Simulation summary

SevenNet-l3i5 (machine-learned potential) predicts that RuIr$_{5}$Ga$_{4}$ (space group P4/mmm, no. 123) (remark: without LO-TO splitting) has a highest phonon wavenumber at q = 0 (without LO–TO splitting) of 262 cm^-1.
PET-OMat-S (machine-learned potential) predicts that Sc$_{2}$TiMnSi$_{2}$ (space group P-4m2, no. 115) (remark: without LO-TO splitting) has a highest phonon wavenumber at q = 0 (without LO–TO splitting) of 368 cm^-1.
DFT (PBEsol) gives CaCoNi$_{2}$Ga$_{4}$ (space group R-3m, no. 166) (remark: without LO-TO splitting) a highest phonon wavenumber at q = 0 (without LO–TO splitting) of 251 cm^-1.
DFT (PBEsol) gives Y$_{3}$Ag$_{2}$Al (space group P-3m1, no. 164) (remark: without LO-TO splitting) a highest phonon wavenumber at q = 0 (without LO–TO splitting) of 243 cm^-1.
SevenNet-l3i5 (machine-learned potential) predicts that Na$_{2}$LiCoH$_{6}$ (space group Fm-3m, no. 225) (remark: without LO-TO splitting) has a highest phonon wavenumber at q = 0 (without LO–TO splitting) of 1995 cm^-1.
MACE-MPA-0 (machine-learned potential) gives Mg4Pd5Bi (space group P4/mmm) (remark: without LO-TO splitting) a highest phonon wavenumber at q = 0 (without LO–TO splitting) of 283 cm^-1.
DFT (PBEsol) gives TiNb2C2 (space group C2/c) (remark: without LO-TO splitting) a highest phonon wavenumber at q = 0 (without LO–TO splitting) of 685 cm^-1.
DFT (PBEsol) predicts that BaMg$_{2}$AgZn (space group I4mm, no. 107) (remark: without LO-TO splitting) has a highest phonon wavenumber at q = 0 (without LO–TO splitting) of 223 cm^-1.
DFT (PBEsol) gives NbWPd$_{2}$Si$_{2}$ (space group P2$_{1}$/m, no. 11) (remark: without LO-TO splitting) a highest phonon wavenumber at q = 0 (without LO–TO splitting) of 421 cm^-1.
SevenNet-0 (machine-learned potential) predicts that AlNbO4 (space group I41md) (remark: without LO-TO splitting) has a highest phonon wavenumber at q = 0 (without LO–TO splitting) of 821 cm^-1.
DFT (PBEsol) predicts that La4Zn2O (space group I4/mmm) (remark: without LO-TO splitting) has a highest phonon wavenumber at q = 0 (without LO–TO splitting) of 340 cm^-1.
DFT (PBEsol) predicts that Y$_{5}$CuGa$_{4}$ (space group P4/mmm, no. 123) (remark: without LO-TO splitting) has a highest phonon wavenumber at q = 0 (without LO–TO splitting) of 170 cm^-1.
DFT (PBEsol) predicts that MgAuAg$_{3}$ (space group Cmcm, no. 63) (remark: without LO-TO splitting) has a highest phonon wavenumber at q = 0 (without LO–TO splitting) of 231 cm^-1.
MACE-MPA-0 (machine-learned potential) gives Hf$_{4}$GaGeC$_{2}$ (space group P-6m2, no. 187) (remark: without LO-TO splitting) a highest phonon wavenumber at q = 0 (without LO–TO splitting) of 452 cm^-1.
PET-OMat-S (machine-learned potential) predicts that MgSc2In (space group Pmmm) (remark: without LO-TO splitting) has a highest phonon wavenumber at q = 0 (without LO–TO splitting) of 243 cm^-1.
SevenNet-0 (machine-learned potential) predicts that Ag$_{5}$Cu$_{4}$ (space group P-3m1, no. 164) (remark: without LO-TO splitting) has a highest phonon wavenumber at q = 0 (without LO–TO splitting) of 248 cm^-1.
DFT (PBEsol) predicts that Y$_{6}$AsSb$_{5}$ (space group C2/m, no. 12) (remark: without LO-TO splitting) has a highest phonon wavenumber at q = 0 (without LO–TO splitting) of 184 cm^-1.
MACE-MPA-0 (machine-learned potential) gives TaNi$_{4}$Ga (space group C2/m, no. 12) (remark: without LO-TO splitting) a highest phonon wavenumber at q = 0 (without LO–TO splitting) of 225 cm^-1.
SevenNet-0 (machine-learned potential) predicts that BaSr$_{2}$RhO$_{5}$ (space group Immm, no. 71) (remark: without LO-TO splitting) has a highest phonon wavenumber at q = 0 (without LO–TO splitting) of 507 cm^-1.
EAM (force field) predicts that Ti$_{2}$Co$_{2}$Al (space group P4/mbm, no. 127) (remark: doubtful: it relaxed to a cell whose proportions differ from the given one's by over 8%; without LO-TO splitting) has a highest phonon wavenumber at q = 0 (without LO–TO splitting) of 336 cm^-1.
PET-MAD-S 1.6 (machine-learned potential) predicts that In$_{4}$GaP$_{4}$As (space group I-4m2, no. 119) (remark: without LO-TO splitting) has a highest phonon wavenumber at q = 0 (without LO–TO splitting) of 345 cm^-1.
SevenNet-l3i5 (machine-learned potential) predicts that NiSn$_{6}$Bi (space group C2/m, no. 12) (remark: without LO-TO splitting) has a highest phonon wavenumber at q = 0 (without LO–TO splitting) of 218 cm^-1.
MACE-MPA-0 (machine-learned potential) gives NaRhS2 (space group P-3m1) (remark: without LO-TO splitting) a highest phonon wavenumber at q = 0 (without LO–TO splitting) of 293 cm^-1.
DFT (PBEsol) gives HfRhAl (space group Pnma, no. 62) (remark: without LO-TO splitting) a highest phonon wavenumber at q = 0 (without LO–TO splitting) of 339 cm^-1.